Computed values

We ran DFT-PBEsol on the Fe2V3 (110) surface (space group P4/mmm) (film 4.1 angstroms in thickness) and found that its average DOS within approximately ±0.2 eV of the Fermi level is 1.285 states/eV per atom and its maximum site-projected spin moment is 0.000 Bohr magnetons.
We ran r2SCAN+SOC on WMoGe2Si2 (space group Amm2) and found that its average DOS within approximately ±0.4 eV of the Fermi level is 0.147 states/eV per atom.
We ran DFT (LDA) on Zn incorporated on the In sublattice (ZnIn) in Zr2MnIn2S6 (space group C2/m) (1/6 substitution) (remark: not the ground state) and found that its total magnetic moment per cell is 14.06 Bohr magnetons and its maximum site-projected spin moment is 4.199 Bohr magnetons.
When the GaPd2La (10-10) surface (space group R-3m) (film 7.6 angstroms in thickness) is calculated with DFT-PBEsol, the E_vac − E_F is 3.36 eV.
We ran DFT-r2SCAN on the Al4Ni4CoTi (010) surface (space group Cm) (film 4.1 angstroms in thickness) and found that its E_vac − E_F is 4.77 eV.
When the (010) surface of CaAg2ZnF8 (space group C2/m) (3.4 Å film) is calculated with DFT (LDA), the E_vac − E_F is 7.93 eV.
When the Al2Pt3Nb (101) surface (space group P4/mmm) (film 13.7 angstroms in thickness) is calculated with DFT-r2SCAN, the average DOS within approximately ±0.2 eV of the Fermi level is 0.506 states/eV per atom.
We ran optB88-vdW on Zn incorporated on the Ga sublattice (ZnGa) (next to 1 Ga and 3 Pt) in Ga3PtY3 (space group P-1) (1/12 substitution) and found that its average DOS within approximately ±0.4 eV of the Fermi level is 0.736 states/eV per atom.